Simulation summary

* 2H-MoS2 (P63/mmc), Cl on S's site, 2H polytype, at the measured lattice, charge +1: r2SCAN (remark: such values missed their lab check, which had only other elements) initial-state chemical shift of the Mo 3d binding energy with respect to the defect-free host, averaged over 3 atoms located 2.5 Å from the center of the defect 0.63 eV, S 2p EB(defective) − EB(pristine) in the initial-state picture for an atom 3.1 Å from the defect centre 0.47 eV, initial-state chemical shift of the S 2p binding energy with respect to the defect-free host, averaged over 6 atoms located 3.2 Å from the center of the defect 0.42 eV, initial-state chemical shift of the S 2p binding energy with respect to the defect-free host, averaged over 3 atoms located 3.5 Å from the center of the defect 0.17 eV, initial-state chemical shift of the Mo 3d binding energy with respect to the defect-free host, averaged over 2 atoms located 4.0 Å from the center of the defect 0.39 eV, initial-state chemical shift of the S 2p binding energy with respect to the defect-free host, averaged over 4 atoms located 4.5 Å from the center of the defect 0.45 eV